Computed values

Sb1 Sc4 Te4 in C2/m, -1% uniaxial strain along [001]
functional: HSE
calculated electronic band gap: 0.00 eV

Al1 Co1 Li1 Nb1 in F-43m
functional: SG4
imaginary refractive index (193 nm): 2.636
optical birefringence (extraordinary minus ordinary): 0.000

Ni2 Si2 Zn1 in C2/m
functional: GGA-PBEsol
remark: without LO-TO splitting
highest-frequency Γ mode without LO–TO splitting: 409 cm^-1

BaNbAs2 in R-3m, on the lattice of BaNbP2
functional: HSE
electronic DOS in a window of about ±0.2 eV centered on the Fermi energy: 0.504 states/eV per atom
⟨v_F⟩: 4.555 10⁵ m/s